Calculated properties

cubic Ir (space group Fm-3m, cubic), substitutional hafnium
functional: r2SCAN + defect scattering theory
remark: spin-orbit coupling would change it
residual resistivity in the dilute limit: 3.08 μΩ cm per at.%

Sc(Me-amd)3 adsorbed on Al/Sc-terminated Al3Sc(111), Me-amd: N,N'-dimethylacetamidinate
functional: optB88-vdW//rev-vdW-DF2
remark: the same calculation in rev-vdW-DF2 missed its lab check on binding energies
harmonic free energy of adsorption at 10 Pa (200 °C): -0.88 eV
harmonic free energy of adsorption at 10 Pa (300 °C): -0.49 eV
harmonic free energy of adsorption at 10 Pa (400 °C): -0.11 eV